Compound & Case & Method & Remark & +2/+1 CTL referenced to the VBM of amorphous InGaZn$_{4}$O$_{7}$ [eV] \\
\hline
Cl interstitial near the amorphous HfO$_{2}$/amorphous InGaZn$_{4}$O$_{7}$ interface & 3.2 Å into the amorphous InGaZn4O7 from interface 2, bonded to 3 Hf + 1 In + 1 Zn at charge +3, bonded to 2 Zn at charge -1 & r2SCAN & one site in one model; one charge is only metastable; the glass itself may hold the carrier; includes a wider rearrangement of the stack; involves a charge at which the stack's own anions bond to each other; not converged with the cell's size; its depth differs with its charge; the same calculation in HSE06 missed its lab check & -0.14 \\